1. Ga2SiSe in I-42d: HSE theoretical minimum direct band gap 1.84 eV, bandgap calculated with spin–orbit coupling (SOC) 1.67 eV